| Crystal | Space group | Theory | Result |
|---|---|---|---|
| Mg₂InVN₄ | Pmn2₁, no. 31 | DFT-r2SCAN | a-axis hole mass m_h,a 1.1 mₑ; m_h* along c 3.1 mₑ; m*_h,b 3.4 mₑ |
| C₈H₂₀N₁₀Ni | P2₁/c, no. 14 | r2SCAN+rVV10 | m*_h,b 9.1 mₑ; m_h* along c 9.4 mₑ |
| GaPoCl | Pnnm, no. 58 | r2SCAN+rVV10 | m_h* along c 0.15 mₑ; a-axis hole mass m_h,a 0.76 mₑ; m*_h,b 2.1 mₑ |
| MgCoCl₄ | P2/m, no. 10 | r2SCAN+U+rVV10 | m*_h,b 0.65 mₑ; m_h* along c 9.8 mₑ |
| NaLiMnSe₂ | P3m1, no. 156 | DFT-r2SCAN | in-plane (ab) hole effective mass 3.7 mₑ; m_h* along c 2.2 mₑ |
| NaGdPdO₃ | C2/m, no. 12 | DFT-r2SCAN | m_h* along c 0.49 mₑ; m*_h,b 2.9 mₑ |
| Ca2ZnMoO6 | P21/c | DFT-r2SCAN | valence-band hole effective mass at an angle of 3° to the reciprocal axis c* 1.7 mₑ; m*_h,b 2.6 mₑ; m_h at 3° to [100] 2.9 mₑ |
| BiZrSbO₆ | P-31c, no. 163 | DFT-r2SCAN | in-plane (ab) hole effective mass 0.67 mₑ; m_h* along c 0.55 mₑ |